Simulation summary

Formula, Symmetry, Theory, Site magnetic moment (max.) [μB], Saturation magnetization [T], Magnetic energy difference ΔE = E_other − EFM (lowest-energy other order) [meV per magnetic atom]
hexagonal calcium nickel oxide (CaNi3O6), "P6_3/m, #176", r²SCAN+U+rVV10, 1.67, 0.00, -4